Computed values

Task: estimate the HSE result for AlIn3NPAs2 [Pmm2, orthorhombic] (remark: doubtful: it includes the strain energy of another functional's geometry).
Answer: energy of mixing from In4NPAs2 and Al4NPAs2 in the Pmm2 structure 25.58 meV/atom